DFT results

Task: estimate the GGA-PBEsol result for bulk diffusion of Si in Cu (remark: the same calculation in r2SCAN missed its lab check).
Answer: diffusion barrier of the Si_CuV_Cu pair 0.73 eV